Calculated properties

ordered Ti0.5Zr0.5C (No. 123)
functional: LDA
theoretical band gap: 0.0 eV

2H-silicon carbide (No. 186), +1.2% (10-10) biaxial strain
functional: GGA-PBEsol
theoretical band gap: 2.0 eV
measured: unstrained SiC (2H, P63mc): band gap 3.2 eV

AlN (aluminum nitride) (No. 225)
functional: PBEsol0
theoretical band gap: 6.6 eV
measured: AlN (P63mc): band gap 6.1 eV (direct)

cubic strontium titanium oxide (No. 221), uniaxial ε_[111] = +1.5%, ε⊥ = 0
functional: HSE06
theoretical band gap: 3.4 eV
measured: unstrained SrTiO3 (cubic perovskite, Pm-3m): band gap 3.3 eV (indirect, approximate)

CoCu (No. 187), +1.6% biaxial (10-10) strain at constant perpendicular cell length
functional: GGA-PBE
theoretical band gap: 0.0 eV

Mo3VS8 (No. 44), +4.5% shear deformation between [100] and [001]
functional: r2SCAN+D3(BJ)
theoretical band gap: 0.0 eV

ordered Ca0.5Sr0.5TiO3 (No. 25), -1.5% biaxial (001) strain at constant perpendicular cell length
functional: r2SCANh
theoretical band gap: 3.4 eV

Al4Hf3C6 (R-3m), +1.5% biaxial strain in the (0001) plane
functional: GGA-PBE
theoretical band gap: 0.0 eV

ordered MoSTe0.5Se0.5 (No. 156), [11-20] axis strained uniaxially by -1%
functional: LDA
theoretical band gap: 0.3 eV

A-type yttrium(III) oxide
functional: LDA
theoretical band gap: 4.2 eV
measured: Y2O3 (Ia-3): band gap 5.6 eV (approximate value)

TaAs2 (tantalum diarsenide) (No. 12), +1.6% (010) biaxial strain
functional: GGA-PBEsol
theoretical band gap: 0.0 eV

ordered Al0.75In0.25N (No. 8)
functional: GW (G0W0@PBEsol)
theoretical band gap: 3.6 eV